At the HSE06 level, Al2Cu2ZnTe6 (space group P1, #1) (remark: doubtful: it includes the strain energy of another functional's geometry) shows a formation enthalpy of -0.35 eV/atom.
According to HSE06, NiVSrAs2 (space group I-4m2, #119) (remark: doubtful: it includes the strain energy of another functional's geometry) has a formation enthalpy of -0.89 eV/atom.
According to r2SCAN, Pb5SSe4 (space group Immm) has a formation enthalpy of -0.68 eV/atom.
According to r2SCAN+D3(BJ), Mg2Cd3Se3Te2 (space group R3m) (remark: doubtful: it includes the strain energy of another functional's geometry) has a formation enthalpy of -0.88 eV/atom.
At the r2SCAN level, La4IrSeS2 (space group P2/m) shows a formation enthalpy of -1.98 eV/atom.
According to PET-OMat-S (machine-learned potential), Ni2BC (space group Cc, #9) has a formation enthalpy of 0.19 eV/atom.
According to MACE-MPA-0 (machine-learned potential), sodium monouranate (space group Cmmm, #65) has a formation enthalpy of -2.74 eV/atom. As measured, Na2UO4 (phase not stated) has a formation enthalpy of -1862 kJ/mol (298 K).
At the PBEsol level, trimanganese silicide (space group Pm-3m, #221) shows a formation enthalpy of -0.26 eV/atom. Experiment gives Mn3Si (cubic, Fm-3m) a formation enthalpy of -110.5 kJ/mol (298 K).
According to r2SCAN, La2MgSiSe6 (space group R-3, #148) has a formation enthalpy of -1.45 eV/atom.
According to rev-vdW-DF2, SnGeSe4 (space group C2/m) has a formation enthalpy of -0.21 eV/atom.
According to LDA, Tl3KI4 (space group Cmmm, #65) has a formation enthalpy of -1.04 eV/atom.
According to SevenNet-l3i5 (machine-learned potential), ScBiIn2O6 (space group P-6m2) has a formation enthalpy of -1.87 eV/atom.
At the rev-vdW-DF2 level, MoTaS2Te2 (space group R3m, #160) shows a formation enthalpy of -0.64 eV/atom.
According to r2SCAN, Li2SiSe3 (space group Cmc2_1, #36) has a formation enthalpy of -1.02 eV/atom.
According to r2SCAN, Sc5Hf3O8 (space group R-3m) has a formation enthalpy of -2.78 eV/atom.
According to rev-vdW-DF2, Pt3MoTe8 (space group C2/m, #12) has a formation enthalpy of -0.25 eV/atom.
According to r2SCAN, FeMg5S6 (space group C2/m, #12) has a formation enthalpy of -1.45 eV/atom.
At the r2SCAN+rVV10 level, ZrSe2 (space group R-3m) shows a formation enthalpy of -1.56 eV/atom.
At the r2SCAN level, Cd8S3Se4Te (space group P4/mmm, #123) shows a formation enthalpy of -0.61 eV/atom.
According to HSE06, Ni5GeSi (space group P4/mmm) (remark: doubtful: it includes the strain energy of another functional's geometry) has a formation enthalpy of -0.37 eV/atom.
At the BEEF-vdW level, MnFeIr2Co2Ga2 (space group P-4m2) shows a formation enthalpy of -0.29 eV/atom.
At the PET-OMat-S (machine-learned potential) level, Nb7Mn (space group I4/mmm) shows a formation enthalpy of 0.02 eV/atom.
According to LDA, Hf2Pd3Au4 (space group C2/m) (remark: doubtful: it includes the strain energy of another functional's geometry) has a formation enthalpy of -0.64 eV/atom.
At the HSE06 level, SrCaPd2Al6 (space group Amm2) shows a formation enthalpy of -0.60 eV/atom.